free-standing (101) slab of tetragonal (P42/nmc) Hf₀.₅Zr₀.₅O₂ with 6 cation layers, indexed on a 3.6 × 3.6 × 5.2 Å cell, Hf and Zr in alternate planes, bare, doped with 1 N for O and 1 F for O per 45 Å² cell, dopants in the second cation layer
functional: r²SCAN+rVV10
remark: this method missed its lab check; the doped film is only metastable; the doped film is only metastable with the dopants in the middle
segregation energy from the film's middle (negative if favorable): -0.400 eV per N

isolated slab of 6 cation layers cut parallel to the (100) plane of β-Ga₂O₃ (space group C2/m), indexed on a 12.2 × 3.0 × 5.8 Å cell, 2×1 cell, bare, doped with 2 N for O and 1 O vacancy per 35 Å² cell, dopants in the second cation layer
functional: LDA on r²SCAN+rVV10 geometries
remark: the same calculation in r2SCAN+rVV10 missed its lab check
segregation energy from the film's middle (negative if favorable): 0.279 eV per N